First-principles data

B2GP-PLYP-D3(BJ)//ωB97X-D3(BJ) predicts that the gas-phase dissociative electron attachment e⁻ + C3H8 → nPr + H⁻ (parent molecule: propane) (remark: not checked against measurements) has a thermochemical threshold energy at 0 K of 3.69 eV.

r2SCAN-D4//ωB97X-D3(BJ) predicts that the reactant complex of the gas-phase reaction Al(CH3CH(CH3)O)(CH3)2 + Si(OH)(NH2)3 → Al(CH3CH(CH3)O)(OSi(NH2)3)(CH3) + CH4 (singlet; second reactant: a molecular model of a silanol on nitride; surface modeled: silicon nitride) (remark: not checked against measurements) has an enthalpy at 298 K relative to the separated reactants of -135.7 kJ/mol.

r2SCAN+rVV10 gives HexSH adsorbed on amorphous SiO2 with 4.1 OH per nm² (undissociated, 0.69 molecules/nm²) (remark: one small patch, and a learned potential made the glass; the surface is metastable, as it has a lower form) a shortest hydrogen bond (O-H···S, from the surface's H to the acceptor) of 2.22 Å and a largest change in S-C bond length on adsorption of 0.011 Å.

B3LYP-D4/C-PCM predicts that the second intermediate in the aqueous cleavage of the Si-O bond of Si(OH)2F-OSi(OH)3 (a cluster model of SiO2) by water (3 further explicit waters, in pure water, associative path; at this point: adduct) has a Si-O distance (bond to the leaving group) of 1.705 Å.

r2SCAN with HSE06 band edges gives Na incorporated on the In sublattice in indium gallium zinc oxide in R3m (dopant-favourable growth limit, (Δμ_Na, Δμ_In) = (-2.34, -2.98) eV with respect to the elements) (remark: not checked against measurements) a formation energy with Fermi level at valence band top (charge 0) of 4.70 eV, a formation energy with Fermi level at valence band top (charge -2) of 6.10 eV and a formation energy with Fermi level in mid gap of 3.08 eV.

rev-vdW-DF2 gives Ru(10-11) with adsorbed cyclo-C(CCH2)CHCH(O)CHCH a shortest bond from adsorbate C to surface Ru of 2.08 Å, a shortest bond from adsorbate O to surface Ru of 2.08 Å, a longest C-C bond length within the adsorbate of 1.53 Å and a C-O bond length within the adsorbate of 1.44 Å.

RPBE//rev-vdW-DF2 predicts that the reaction Al(hfac)(CH3)* → Al(hfac)* + CH3* on Rh(211) (hfac: hexafluoroacetylacetonate) (remark: this method puts whole depositions too far uphill) has a reaction energy (each species adsorbed separately) of -0.54 eV.

HSE06-D3(BJ)//r2SCAN+rVV10 gives the reaction H* + H* → H2(g) (recombinative desorption) at the two atoms of one dimer (Si-H and Si-H) on H-covered Si(001)-2×1, with one P atom just under the site (2.36 nm² cell) (remark: not checked against measurements; its electronic state is in doubt) a reaction energy (to the separated products) of 1.26 eV and a reaction energy (to the adsorbed products, before desorption) of 1.19 eV.